First-principles data

[r2SCAN meta-GGA] Mn2C in I4/m: mean surface energy of the equilibrium morphology = 1.20 J/m2, equilibrium morphology flatness = 1, elongation of the equilibrium crystal habit = 1.14, energy of formation of a 5 nm nanocrystal = 0.237 eV per atom